Calculated properties

compound & symmetry & system & method & result \\
\hline
CdHgS2 & I-42d & biaxial ε_∥ = +1%, (100) plane & SevenNet-0+D3(BJ) (machine-learned potential) & elastic strain energy 0.380 meV atom⁻¹; ⟨σ_∥⟩ (tension positive) 0.236 GPa \\
Cu2ZnSnS4 & I-4 & ε = -4.5% along [001], all other strain components zero & vdW-DF-cx & elastic strain energy 12.69 meV atom⁻¹; uniaxial stress σ (positive in tension) -4.619 GPa \\